DFT results

CeLiRb<sub>2</sub>I<sub>6</sub> in Fm-3m by r2SCAN+U -> mean atoms-in-molecules (AIM) basin volume for Rb 36.0 Å^3, mean atoms-in-molecules (AIM) basin volume for Li 4.2 Å^3, mean atoms-in-molecules (AIM) basin volume for Ce 21.8 Å^3, mean atoms-in-molecules (AIM) basin volume for I 57.1 Å^3
NiP<sub>2</sub>TeO<sub>8</sub> in P-1 by r2SCAN+U -> mean atoms-in-molecules (AIM) basin volume for Ni 11.3 Å^3, mean atoms-in-molecules (AIM) basin volume for P 2.9 Å^3, mean atoms-in-molecules (AIM) basin volume for Te 15.6 Å^3, mean atoms-in-molecules (AIM) basin volume for O 15.8 Å^3
Mn<sub>4</sub>MoHf in F-43m by r2SCAN meta-GGA -> mean atoms-in-molecules (AIM) basin volume for Hf 14.3 Å^3, mean atoms-in-molecules (AIM) basin volume for Mo 19.4 Å^3, mean atoms-in-molecules (AIM) basin volume for Mn 13.9 Å^3
Heusler Rh2MnGe in Fm-3m by r2SCAN meta-GGA -> mean atoms-in-molecules (AIM) basin volume for Rh 16.1 Å^3, mean atoms-in-molecules (AIM) basin volume for Mn 9.8 Å^3, mean atoms-in-molecules (AIM) basin volume for Ge 12.9 Å^3
Sn<sub>2</sub>GaSc in P4/mmm by r2SCAN meta-GGA -> mean atoms-in-molecules (AIM) basin volume for Sc 12.8 Å^3, mean atoms-in-molecules (AIM) basin volume for Ga 21.7 Å^3, mean atoms-in-molecules (AIM) basin volume for Sn 26.7 Å^3
Cr<sub>3</sub>P<sub>4</sub>O<sub>16</sub> in Cccm by r2SCAN+U+rVV10 -> mean atoms-in-molecules (AIM) basin volume for Cr 7.2 Å^3, mean atoms-in-molecules (AIM) basin volume for P 2.8 Å^3, mean atoms-in-molecules (AIM) basin volume for O 15.1 Å^3
Sc<sub>3</sub>SbTe<sub>2</sub> in C2/c by r2SCAN+rVV10 -> mean atoms-in-molecules (AIM) basin volume for Sc 12.4 Å^3, mean atoms-in-molecules (AIM) basin volume for Sb 38.2 Å^3, mean atoms-in-molecules (AIM) basin volume for Te 37.9 Å^3
NpCe<sub>3</sub>Sr<sub>3</sub>N<sub>8</sub> in R-3m by r2SCAN meta-GGA -> mean atoms-in-molecules (AIM) basin volume for Sr 18.2 Å^3, mean atoms-in-molecules (AIM) basin volume for Ce 17.7 Å^3, mean atoms-in-molecules (AIM) basin volume for Np 14.9 Å^3, mean atoms-in-molecules (AIM) basin volume for N 17.8 Å^3
AlMoSc in Amm2 by r2SCAN meta-GGA -> mean atoms-in-molecules (AIM) basin volume for Sc 11.9 Å^3, mean atoms-in-molecules (AIM) basin volume for Mo 25.4 Å^3, mean atoms-in-molecules (AIM) basin volume for Al 16.6 Å^3
Cd<sub>2</sub>SrTl<sub>3</sub>F<sub>9</sub> in P-3m1 by r2SCAN meta-GGA -> mean atoms-in-molecules (AIM) basin volume for Tl 30.4 Å^3, mean atoms-in-molecules (AIM) basin volume for Sr 16.8 Å^3, mean atoms-in-molecules (AIM) basin volume for Cd 13.7 Å^3, mean atoms-in-molecules (AIM) basin volume for F 15.8 Å^3
SrRb<sub>6</sub>Br<sub>8</sub> in R-3 by r2SCAN+rVV10 -> mean atoms-in-molecules (AIM) basin volume for Rb 28.4 Å^3, mean atoms-in-molecules (AIM) basin volume for Sr 19.1 Å^3, mean atoms-in-molecules (AIM) basin volume for Br 44.0 Å^3
Mn<sub>2</sub>P<sub>3</sub> in C2/m by r2SCAN meta-GGA -> mean atoms-in-molecules (AIM) basin volume for Mn 9.6 Å^3, mean atoms-in-molecules (AIM) basin volume for P 16.2 Å^3
AlCuZr in Imma by r2SCAN meta-GGA -> mean atoms-in-molecules (AIM) basin volume for Zr 16.3 Å^3, mean atoms-in-molecules (AIM) basin volume for Cu 18.3 Å^3, mean atoms-in-molecules (AIM) basin volume for Al 14.1 Å^3
SrTl2Po2 in R-3m by r2SCAN+rVV10 -> mean atoms-in-molecules (AIM) basin volume for Sr 21.7 Å^3, mean atoms-in-molecules (AIM) basin volume for Tl 32.0 Å^3, mean atoms-in-molecules (AIM) basin volume for Po 51.5 Å^3
Ga<sub>3</sub>In<sub>5</sub> in Cmmm by r2SCAN meta-GGA -> mean atoms-in-molecules (AIM) basin volume for In 25.5 Å^3, mean atoms-in-molecules (AIM) basin volume for Ga 19.2 Å^3
Ti2IrPt in P4/mmm by r2SCAN meta-GGA -> mean atoms-in-molecules (AIM) basin volume for Ti 9.4 Å^3, mean atoms-in-molecules (AIM) basin volume for Ir 20.6 Å^3, mean atoms-in-molecules (AIM) basin volume for Pt 21.2 Å^3
Mo<sub>3</sub>Ta in Cmmm by r2SCAN meta-GGA -> mean atoms-in-molecules (AIM) basin volume for Ta 15.1 Å^3, mean atoms-in-molecules (AIM) basin volume for Mo 16.5 Å^3
SnPd<sub>2</sub> in P6<sub>3</sub>/mmc by r2SCAN meta-GGA -> mean atoms-in-molecules (AIM) basin volume for Pd 17.0 Å^3, mean atoms-in-molecules (AIM) basin volume for Sn 16.3 Å^3
UCeSbN<sub>2</sub> in I4mm by r2SCAN meta-GGA -> mean atoms-in-molecules (AIM) basin volume for Ce 18.4 Å^3, mean atoms-in-molecules (AIM) basin volume for U 18.6 Å^3, mean atoms-in-molecules (AIM) basin volume for Sb 35.6 Å^3, mean atoms-in-molecules (AIM) basin volume for N 12.2 Å^3
Pd<sub>2</sub>LaCaGe<sub>4</sub> in Amm2 by r2SCAN meta-GGA -> mean atoms-in-molecules (AIM) basin volume for Ca 14.5 Å^3, mean atoms-in-molecules (AIM) basin volume for La 22.4 Å^3, mean atoms-in-molecules (AIM) basin volume for Pd 21.1 Å^3, mean atoms-in-molecules (AIM) basin volume for Ge 21.8 Å^3
NaLiO in P4/nmm by r2SCAN meta-GGA -> mean atoms-in-molecules (AIM) basin volume for Na 8.4 Å^3, mean atoms-in-molecules (AIM) basin volume for Li 2.8 Å^3, mean atoms-in-molecules (AIM) basin volume for O 18.6 Å^3
Cu<sub>2</sub>Yb<sub>3</sub>O<sub>4</sub>Br<sub>2</sub> in I4/mmm by r2SCAN+rVV10 -> mean atoms-in-molecules (AIM) basin volume for Yb 14.2 Å^3, mean atoms-in-molecules (AIM) basin volume for Cu 10.2 Å^3, mean atoms-in-molecules (AIM) basin volume for O 11.1 Å^3, mean atoms-in-molecules (AIM) basin volume for Br 31.9 Å^3
CuCaGe<sub>3</sub> in P2/m by r2SCAN meta-GGA -> mean atoms-in-molecules (AIM) basin volume for Ca 13.8 Å^3, mean atoms-in-molecules (AIM) basin volume for Cu 15.6 Å^3, mean atoms-in-molecules (AIM) basin volume for Ge 22.2 Å^3
Na2Tl2CoF6 in C2/m by r2SCAN+U -> mean atoms-in-molecules (AIM) basin volume for Na 8.1 Å^3, mean atoms-in-molecules (AIM) basin volume for Tl 27.3 Å^3, mean atoms-in-molecules (AIM) basin volume for Co 9.3 Å^3, mean atoms-in-molecules (AIM) basin volume for F 15.6 Å^3
In<sub>3</sub>Pd<sub>12</sub>Ge in P4/mmm by r2SCAN meta-GGA -> mean atoms-in-molecules (AIM) basin volume for Pd 16.1 Å^3, mean atoms-in-molecules (AIM) basin volume for In 14.6 Å^3, mean atoms-in-molecules (AIM) basin volume for Ge 13.5 Å^3
Hg<sub>2</sub>(H<sub>4</sub>TeO<sub>6</sub>)(H<sub>6</sub>TeO<sub>6</sub>)·2H<sub>2</sub>O in P-1 by r2SCAN+rVV10 -> mean atoms-in-molecules (AIM) basin volume for Hg 26.5 Å^3, mean atoms-in-molecules (AIM) basin volume for H 1.9 Å^3, mean atoms-in-molecules (AIM) basin volume for Te 8.5 Å^3, mean atoms-in-molecules (AIM) basin volume for O 16.4 Å^3
MnCuP<sub>2</sub>S<sub>6</sub> in C2 by r2SCAN+rVV10 -> mean atoms-in-molecules (AIM) basin volume for Cu 11.6 Å^3, mean atoms-in-molecules (AIM) basin volume for Mn 11.2 Å^3, mean atoms-in-molecules (AIM) basin volume for P 10.6 Å^3, mean atoms-in-molecules (AIM) basin volume for S 25.5 Å^3
AlMn<sub>6</sub>Si in P4/mmm by r2SCAN meta-GGA -> mean atoms-in-molecules (AIM) basin volume for Mn 13.0 Å^3, mean atoms-in-molecules (AIM) basin volume for Al 10.4 Å^3, mean atoms-in-molecules (AIM) basin volume for Si 15.9 Å^3
SnCa<sub>8</sub>Ge<sub>2</sub> in C2/m by r2SCAN meta-GGA -> mean atoms-in-molecules (AIM) basin volume for Ca 20.7 Å^3, mean atoms-in-molecules (AIM) basin volume for Sn 70.6 Å^3, mean atoms-in-molecules (AIM) basin volume for Ge 55.7 Å^3
In<sub>2</sub>Nb<sub>3</sub>ScC<sub>2</sub> in P3m1 by r2SCAN meta-GGA -> mean atoms-in-molecules (AIM) basin volume for Sc 10.8 Å^3, mean atoms-in-molecules (AIM) basin volume for Nb 14.6 Å^3, mean atoms-in-molecules (AIM) basin volume for In 25.1 Å^3, mean atoms-in-molecules (AIM) basin volume for C 12.7 Å^3
palladium uranium sulfide (Pd₂US₄) in I4₁/a by r2SCAN meta-GGA -> mean atoms-in-molecules (AIM) basin volume for Pd 17.2 Å^3, mean atoms-in-molecules (AIM) basin volume for U 19.1 Å^3, mean atoms-in-molecules (AIM) basin volume for S 20.9 Å^3
Rb2KCrF6 in I4/m by r2SCAN+U -> mean atoms-in-molecules (AIM) basin volume for Rb 25.2 Å^3, mean atoms-in-molecules (AIM) basin volume for K 18.0 Å^3, mean atoms-in-molecules (AIM) basin volume for Cr 7.4 Å^3, mean atoms-in-molecules (AIM) basin volume for F 15.2 Å^3